formula & space group & system & functional & ionization potential [eV] \\
\hline
Al$_3$InP$_2$Sb$_2$ & Cm, no. 8 & (010) slab, 8.4 Å thin film & PBEsol & 5.07 \\
indium gallium phosphide (InGaP$_2$) & P3m1, no. 156 & (11$\bar{2}$0) slab, 8.0 Å thin film & PBEsol & 5.44 \\